DFT results

## Li7Mg intermetallic [Im-3m]
PBEsol results
remark: doubtful
mixing energy relative to Li and Mg in the Im-3m structure: -21.88 meV/atom

## iron indium sulfide (FeIn2S4) [I4_1/amd], phosphorus-for-sulfur substitution, 1 out of 16
PBEsol results
cell parameter a: 7.426 Å
c lattice constant: 10.52 Å
mean distance between the dopant and the closest atom: 2.260 Å
ΔV/V (per-atom volumes): 0.263 %

## Na3TaSb2O9 [P-3m1]
LDA results
remark: doubtful: the cell and its end members may not have kept one structure
formation energy referenced to the Pm-3m phases of NaTaO3 and NaSbO3: -31.03 meV/atom

## Y4As3F3 [P2/m], oxygen-for-fluorine substitution (2-fold site), dopant: O, 16.7%
r²SCAN results
remark: doubtful
net spin magnetisation per cell: 0.333 Bohr magnetons
highest spin magnetic moment among all atomic sites: 0.046 Bohr magnetons

## MnFe2Co [P4mm], (110) surface, 5.9 Å film
PBEsol results
avg. NN distance rNN: 2.367 Å
film thickness measured between the outermost atomic centers: 4.132 Å
shortest interatomic distance d_min: 2.324 Å

## ordered Cs0.5Na0.5Cl [R-3m], (11-20)-oriented surface, film thickness 6.7 Å
PBE results
surface energy: 0.16 J/m²

## ordered MoS0.5Se1.5 [P3m1], neutral vacancy on the molybdenum sublattice (next to 3 S and 3 Se), 24 atoms per supercell, pure elements as reference
LDA results
remark: doubtful: it includes the strain energy of another functional's geometry
formation energy: 5.91 eV

## ordered W0.5Mo0.5Te2 [Pmn2_1]
r2SCAN+rVV10 results
density of states within about 0.4 eV of the Fermi energy: 0.251 states/eV per atom

## Ge2Bi3SbTe8 [Pm], two-dimensional crystal, 2-layer-thick film
rev-vdW-DF2 results
cleavage energy: 0.33 J/m²

## Sc2GeSiO7 [Cm]
r²SCAN results
cell parameter a: 6.535 Å
unit-cell parameter b: 8.624 Å
c lattice constant: 4.816 Å
angle between the a and c axes of the conventional cell: 102.6 °

## VMoNi4 [C2/m]
PBE results
cell volume per atom: 11.9 Å^3/atom

## hexagonal Y2O3 [P-3m1], (0001)-oriented surface, film thickness 11.8 Å
LDA results
ionization potential: 6.75 eV